Calculated properties

Formula & Space group & Case & Functional & Remark & Result \\
\hline
LaCo & R-3m & - & DFT-HSE06 & - & average volume per atom 25.3 Å³ per atom \\
scandium orthovanadate (ScVO$_{4}$) & P2/c & - & r2SCAN+D3(BJ)-ATM & - & m$_{h}$* (harmonic average over directions) 1.439 mₑ \\
Ti$_{4}$NbCo & P4/mmm & - & DFT-PBEsol & - & average volume per atom 15.4 Å³ per atom \\
Fe$_{5}$Ni & P4/mmm & ε_[001] = +3%, uniaxial & DFT-HSE06 & not the ground state & total magnetic moment per atom 2.63 Bohr magnetons per atom \\
BaY$_{2}$Si$_{6}$ & R$\bar{3}$m & - & WC & doubtful & DOS within ~0.2 eV of E$_{F}$ 0.518 states/eV per atom \\
TiIrCoGe & I$\bar{4}$m2 & ε_[001] = +2%, uniaxial & SG4 & - & average volume per atom 13.2 Å³ per atom \\
InAl$_{5}$N$_{6}$ & P3m1 & - & PET-OMat-S (machine-learned potential) & - & average volume per atom 11.5 Å³ per atom \\
CoPdB2 & Amm2 & - & MACE-MPA-0 (machine-learned potential) & - & B$_{0}$ 226 GPa \\
MoTlOCl$_{4}$ & C2 & -1.5% (100) biaxial strain & vdW-DF-C09 & - & average volume per atom 21.5 Å³ per atom \\
silver tetrathiophosphate (Ag$_{3}$PS$_{4}$) & P$\bar{4}$3m & +1.5% biaxial strain in (111), no Poisson relaxation & DFT-PBEsol & - & lowest zone-center optical phonon frequency (negative if imaginary) 19.48 cm-1 \\
Mo$_{2}$IrSi$_{3}$ & P4/mmm & - & TM & - & DOS within ~0.2 eV of E$_{F}$ 0.622 states/eV per atom \\
CdPbAsSb & Cc & - & DFT-r2SCAN & - & lowest zone-center optical phonon frequency (negative if imaginary) 32.23 cm-1 \\